First-principles data

With DFT (LDA), we obtain for rock-salt yttrium monotelluride (Fm-3m) a N(E) within ~0.2 eV of EF of 0.543 states/eV per atom and an average Fermi velocity of 8.180 10⁵ m/s. With DFT-PBEsol, we obtain for HgSnBi2 (I-42d) a N(E) within ~0.2 eV of EF of 0.187 states/eV per atom.